DFT (r2SCAN) predicts that AuPd₂Y₃Mg₃ [P6̄2m, #189] has a formation energy of -0.71 eV/atom. BEEF-vdW gives a (101) film of BaPt4Al4 (about 8 Å thick (on the ordered crystal's own axes), with Zn for the outermost Al) (remark: doubtful) a density of states within about 0.2 eV of the Fermi level of 0.504 states/eV per atom. PET-MAD-S 1.6 (machine-learned potential) gives SnZr₂(001) [Pnma, #62] (18.2 Å film) a surface energy of 1.81 J/m2. r²SCAN-L predicts that RhTa [P4/nmm, #129] (remark: doubtful) has a mean Fermi velocity of 3.621 10⁵ m/s. hybrid DFT (HSE06) predicts that substitutional cadmium on the zinc site (CdZn) (site 5 of 5) in Zn₅Mg₃S₇Se [P3m1, #156] (1 in 15) has a computed widest gap near the Fermi level of 2.867 eV and a computed gap between filled and empty levels of 2.867 eV. DFT (r2SCAN) gives ordered Hf₀.₅Ti₁.₅Mn(101) [P4/mmm, #123] (8.6 Å film) (remark: doubtful) a surface energy of 1.62 J/m2. GAM predicts that substitutional titanium on the niobium site (TiNb) in Co₇Nb [Fm3̄m, #225] (1 in 4) (remark: doubtful) has a density of states within about 0.4 eV of the Fermi level of 1.080 states/eV per atom, a spin polarisation near the Fermi level of -77.77 %, a net spin moment of the cell of 38.54 μB and a largest spin moment on one atom of 2.039 μB. PET-MAD-S 1.6 (machine-learned potential) gives neutral boron on the carbon site (BC) in PdYBC [P4/nmm, #129] (32-atom cell, from the pure elements) a formation energy of 1.28 eV. DD-RSH-CAM predicts that a neutral antimony vacancy defect (VSb) (4-fold site) in InNaK₂Sb₂ [Cmce, #64] (24-atom cell) (remark: doubtful: a hybrid seldom loses a moment, so this one has probably kept a false state from its start) has a computed widest gap near the Fermi level of 0.487 eV, a computed gap between filled and empty levels of 0.000 eV, a net spin moment of the cell of 0.000 μB and a largest spin moment on one atom of 0.000 μB. hybrid DFT (HSE06) predicts that Pd₅Pt₂Fe₂(010) [C2/m, #12] (3.8 Å film) has a computed band gap of 0.00 eV. DFT (r2SCAN) predicts that Pb substituting for Sn in TlSnGaF6 [P3] (1 in 6) has a lattice constant a of 5.695 Å, a lattice constant c of 5.241 Å, a mean distance from the doped site to its 3 nearest neighbours of 2.428 Å and a change in volume per atom of -0.496 %. BEEF-vdW gives IrGe₂ [C2/m, #12] (remark: doubtful) a density of states within about 0.4 eV of the Fermi level of 0.351 states/eV per atom.